First-principles data

| compound | symmetry | system | theory | remark | surface energy [J/m²] |
|---|---|---|---|---|---|
| (0001) Li3As surface | P6_3/mmc, No. 194 | 15.6 Å slab | rev-vdW-DF2 | doubtful: it includes the strain energy of another functional's geometry | 0.55 |
| (110) Zr4CN3 surface | P4/mmm, No. 123 | 9.2 Å slab | rVV10 | doubtful: it includes the strain energy of another functional's geometry | 1.68 |
| (100) Rh2CeB2C surface | I4/mmm, No. 139 | 5.7 Å slab | BEEF-vdW | doubtful: it includes the strain energy of another functional's geometry | 2.01 |
| (110) GaInSb2 surface | Pmc2_1, No. 26 | 15.4 Å slab | HSE06 hybrid DFT | doubtful: it includes the strain energy of another functional's geometry | 0.38 |
| (010) Ni3Pt3Co surface | Imm2, No. 44 | 9.0 Å slab | DFT (PBEsol) | - | 2.46 |
| Ti4SiBi2 | I4/mcm | (101) surface, 11.1 Å film | MACE-MPA-0 (machine-learned potential) | - | 1.34 |
| (010) TaLi3O4 surface | C2/m, No. 12 | 7.6 Å slab | r2SCAN+D3(BJ)-ATM | - | 1.87 |
| Ni4Zn | I4/m | (101) surface, 8.9 Å film | DFT (PBEsol) | - | 2.64 |
| (100) Al5Ni2Ti surface | I4/mmm, No. 139 | 5.9 Å slab | PET-OMat-S (machine-learned potential) | - | 1.67 |
| YScInN3 | P4/nmm | (001) surface, 13.9 Å film | HSE06 hybrid DFT | - | 0.85 |
| Ru3Ir2Ni | P3m1 | (11-20) surface, 8.1 Å film | SevenNet-l3i5 (machine-learned potential) | - | 2.30 |
| IrPt8 | I4/mmm | (110) surface, 11.7 Å film | r2SCAN meta-GGA | - | 2.00 |
| Ti4IrAu | P4/mmm | (110) surface, 8.6 Å film | HSE06 hybrid DFT | doubtful: it includes the strain energy of another functional's geometry | 2.24 |
| (100) SnHg2SiAs4 surface | I-4, No. 82 | 9.0 Å slab | r2SCAN meta-GGA | - | 0.56 |
| RbKC2 | Pnma | (010) surface, 11.4 Å film | PET-MAD-S 1.6 (machine-learned potential) | - | 0.27 |
| (10-10) TlYMg surface | P-62m, No. 189 | 19.4 Å slab | r2SCAN meta-GGA | - | 1.26 |
| Rb3CoH6 | Fm-3m | (110) surface, 6.0 Å film | MACE-MPA-0 (machine-learned potential) | - | 0.21 |
| LiFeO3 | Pnna | (100) surface, 4.8 Å film | DFT (PBEsol) | not the ground state | 1.09 |
| MgPd2Zn | P4/mmm | (110) surface, 4.2 Å film | PET-OMAD-S (machine-learned potential) | - | 1.30 |
| (100) MgCaSrAsSb surface | Cmc2_1, No. 36 | 9.0 Å slab | DFT-LDA | doubtful: it includes the strain energy of another functional's geometry | 0.92 |
| (11-20) Sn2CaTe3 surface | P-3m1, No. 164 | 11.1 Å slab | HISS | doubtful: it includes the strain energy of another functional's geometry | 0.43 |
| (11-20) PtU surface | R-3m, No. 166 | 5.7 Å slab | HSE06 hybrid DFT | doubtful: it includes the strain energy of another functional's geometry | 1.19 |
| Mg2La3Au3Sn | Amm2 | (010) surface, 19.6 Å film | r2SCAN meta-GGA | - | 1.14 |
| (101) InRh3Mg2 surface | P4/mmm, No. 123 | 11.9 Å slab | r2SCAN meta-GGA | - | 1.85 |
| (100) MgRb2CsBr5 surface | Immm, No. 71 | 7.9 Å slab | DFT-LDA | doubtful: it includes the strain energy of another functional's geometry | 0.24 |
| (110) CuPdHf surface | I4mm, No. 107 | 14.3 Å slab | WC | doubtful: it includes the strain energy of another functional's geometry | 1.76 |
| Ti2ZnAl3 | Cmmm | (100) surface, 3.8 Å film | DFT (PBEsol) | - | 1.99 |
| (100) Ga2InPtLa surface | P4/nmm, No. 129 | 4.4 Å slab | HSE06 hybrid DFT | doubtful: it includes the strain energy of another functional's geometry | 1.06 |
| (110) Pd3PtW2 surface | Pmm2, No. 25 | 6.8 Å slab | DFT (PBEsol) | - | 2.34 |
| (001) Tl2CaBr4 surface | C2/m, No. 12 | 15.8 Å slab | DFT-LDA | doubtful: it includes the strain energy of another functional's geometry | 0.14 |
| (110) ZnIrScY surface | F-43m, No. 216 | 9.5 Å slab | DFT (PBEsol) | - | 1.23 |
| (100) Mn2TmGe2 surface | I4/mmm, No. 139 | 3.9 Å slab | DFT (PBEsol) | - | 1.74 |